Computed values

A neutral Au-on-Pt antisite in PtAu4Ag in Cmmm (36-atom cell) was studied in r2SCAN, where its density of states within about 0.4 eV of the Fermi level equals 0.273 states/eV per atom.
Within HSE06, Br₄HgPb₂ in C2/m (remark: doubtful: it includes the strain energy of another functional's geometry) is found to have an energy of formation of -0.9 eV per atom.
Within HISS+SOC, Ba₃Cu₂Si₄ in C2/m is found to have a computed band gap of 0.0 eV.
CGe₂Mo₂Y₂ in C2/m was studied in MS-B86bl (remark: doubtful: it includes the strain energy of another functional's geometry), where its energy of formation equals -0.6 eV per atom.
The (001) surface of W4Mo3 in C2/m (10.4 Å film) was studied in BEEF-vdW, where its density of states within about 0.2 eV of the Fermi level equals 0.885 states/eV per atom.
In3Ga3AsP5 in Pm was studied in HSE06, where its energy of formation equals -0.3 eV per atom.
I₆Se₂Sr₆Te in C2/m was studied in rev-vdW-DF2, where its energy of formation equals -2.0 eV per atom.
Within r2SCAN+SOC, a neutral V_Sb center in Pt₅SbSr in P1̄ (42-atom supercell) is found to have a density of states within about 0.4 eV of the Fermi level of 0.662 states/eV per atom.
A Te_Mg center (site 2 of 2) in Mg₃O₈V₂ in Cmce (substituted fraction x = 1/6) was studied in DD-RSH-CAM (remark: doubtful), where its computed widest gap near the Fermi level equals 3.822 eV and its computed gap between filled and empty levels equals 3.822 eV. As measured, undoped Mg3O8V2 (Cmce) has an optical gap of 3.85 eV (fundamental absorption boundary, optical absorption).
Within r2SCAN+D3(BJ), a neutral Vac_V center (site 3 of 3) in Te₂V in P6̄m2 (36-atom supercell) is found to have a density of states within about 0.4 eV of the Fermi level of 0.476 states/eV per atom, a spin polarisation near the Fermi level of 59.26 %, a net spin moment of the cell of 11.49 μB and a largest spin moment on one atom of 1.469 μB.
Ga₄NbO₁₆P₂V in I4̄ was studied in HSE06, where its energy of formation equals -2.3 eV per atom.
Within r2SCAN+SOC, a (100) slab of Ag₂Ga₂Zn₃ in C2/m (d_slab = 8.6 Å) (remark: doubtful: it includes the strain energy of another functional's geometry) is found to have a surface energy of 0.9 J/m².
A (100) slab of CuHfSi₂ in P4/nmm (d_slab = 3.7 Å) was studied in PBEsol, where its surface energy equals 1.8 J/m².
Within PBEsol, a (100) slab of AlNaSi in P4/nmm (d_slab = 8.2 Å) is found to have an ionization potential of 3.3 eV.
Within PET-OMat-S (machine-learned potential), an Ir_Ru center in RuZnZr₂ in P4/mmm (substituted fraction x = 1/8) is found to have a substitution energy of -0.5 eV.
Within PBEsol, the (110) surface of ZrGe in Pnma (3.4 Å film) is found to have a work function of 3.8 eV.
The (100) surface of TiMoAl2 in Imm2 (12.2 Å film) was studied in WC, where its density of states within about 0.2 eV of the Fermi level equals 0.821 states/eV per atom.
Within PBEsol, a (110) slab of AgAsO₃ in C2/m (d_slab = 16.3 Å) is found to have a mean distance to the nearest neighbour of 1.912 Å, a distance between the film's outermost nuclei of 16.02 Å and a shortest distance between two atoms of 1.678 Å.
Within OFR2, AgInIrMg in F4̄3m is found to have a density of states within about 0.2 eV of the Fermi level of 0.399 states/eV per atom and a mean Fermi velocity of 7.933 10⁵ m/s.
Within HSE06, ordered Mg₀.₅Zn₀.₅Se₀.₁₂₅Te₀.₈₇₅ in Pmm2 is found to have an elastic Debye temperature of 212.7 K.
BeGe₂MgN₄ in Ama2 was studied in SevenNet-0 (machine-learned potential), where its elastic Debye temperature equals 668.4 K.
A neutral V_Sn center (site 1 of 3) in ordered Sn₀.₁₈₇₅Ge₀.₈₁₂₅ in Cm (48-atom supercell) was studied in r2SCAN, where its mean outward shift of the defect site's first shell of neighbours equals -0.520 Å and its largest shift of a host atom equals 0.593 Å.
Within r2SCAN+D3(BJ), the (010) surface of AgCu5 in Amm2 (5.3 Å film) (remark: doubtful: it includes the strain energy of another functional's geometry) is found to have a surface energy of 2.0 J/m².
A W_Pt center in L12 Pt₃V (substituted fraction x = 1/24) was studied in SOGGA (remark: doubtful), where its net spin moment of the cell equals 9.509 μB.